Calculated properties

1. SiH2(NHtBu)2 adsorbed on fluorinated rutile SnO2(110), with 4.7 terminal F and 4.7 bridging F per nm², coverage 0.58 per nm², reacted: its Si on 1 F, rearranged, and in the adsorbate 1 Si-H bond opened and 1 N-H bond formed: r2SCAN+rVV10 (remark: not checked against measurements; electrons probably enter the slab's conduction band, so it's sensitive to the cell and method; depends on the slab's thickness; other products may be lower) reactive chemisorption energy, gas-phase reference (negative = exothermic) -3.58 eV
2. fluorinated monoclinic HfO2(001) surface with 7.6 bridging F atoms per nm², Hf atom (bonded to 4 N, and to O and F of the surface) of intact adsorbed Hf(NMe2)4, coverage 0.95 per nm²: PBEsol ΔSCF on r2SCAN+rVV10 geometries (remark: its lab check passed, but had no case like this; one of several forms of this termination; the surface is metastable, as it has a lower form; its calibration, in a metal, may not carry over; less sure for a transition metal in a compound) BE(Hf 4f7/2) relative to E_vac of the surface prior to adsorption (single-line experimental calibration) 21.25 eV
3. CH2NH2 on the Al/Ru-terminated (110) surface of RuAl: RPBE//rev-vdW-DF2 (remark: the same calculation in rev-vdW-DF2 missed its lab check) E_f [CH4(g)/NH3(g)/H2(g) reference] 1.13 eV
4. amorphous In-Zn oxide (In:Zn = 5:1), In atom (bonded to 5 O; 3.91 Å from the defect) at an O vacancy with one H 2.8 Å away (charge -1; as H on metal; the missing O was bonded to 3 In; the metals nearest to the vacant site are In at 1.5 Å, In at 1.9 Å, In at 2.3 Å, In at 2.8 Å and In at 3.4 Å): DFT (r2SCAN) (remark: not checked against measurements; a learned potential made the glass; metals trap two of the electrons, and in HSE06 such forms are almost never as stable as charge +1; without the cell's charged background, about 0.2 eV higher per unit of positive charge; with the core hole its sign may differ) initial-state In 1s core-level shift (CLS) from the mean In binding energy in the defect-free film 0.13 eV, ΔE_B(In 1s, initial state) with respect to the same site in the defect-free cell 0.13 eV